DFT results

Task: estimate the r2SCAN meta-GGA result for the copper magnesium tin selenide Cu<sub>2</sub>MgSnSe<sub>4</sub> in P-42m, no. 111.
Answer: V<sub>zz</sub>(Cu) 1.83 ×10²¹ V/m², η<sub>Q</sub>(Cu) 0.38, Cu quadrupolar coupling magnitude 9.72 MHz, highest-frequency Cu NQR line 4.97 MHz, V<sub>zz</sub>(Mg) 0.07 ×10²¹ V/m² and η<sub>Q</sub>(Mg) 0.00

Q: What does r2SCAN meta-GGA give for the chromium boride CrB in Pnma, no. 62?
A: The V<sub>zz</sub>(Cr) is 1.33 ×10²¹ V/m², the η<sub>Q</sub>(Cr) is 0.69, the Cr quadrupolar coupling magnitude is 4.84 MHz, the highest-frequency Cr NQR line is 2.60 MHz, the V<sub>zz</sub>(B) is 0.12 ×10²¹ V/m² and the η<sub>Q</sub>(B) is 0.56.

Task: estimate the r2SCAN+rVV10 result for Y<sub>7</sub>SbP<sub>5</sub> in Cmcm, no. 63.
Answer: V<sub>zz</sub>(Sb) -11.5 ×10²¹ V/m², η<sub>Q</sub>(Sb) 0.77, Sb quadrupolar coupling magnitude 151 MHz and highest-frequency Sb NQR line 41.6 MHz

Task: estimate the r2SCAN meta-GGA result for the palladium tin selenide Pd<sub>2</sub>SnSe<sub>3</sub> in P-3m1, no. 164.
Answer: V<sub>zz</sub>(Sn) -7.18 ×10²¹ V/m², η<sub>Q</sub>(Sn) 0.00, V<sub>zz</sub>(Se) -5.28 ×10²¹ V/m² and η<sub>Q</sub>(Se) 0.45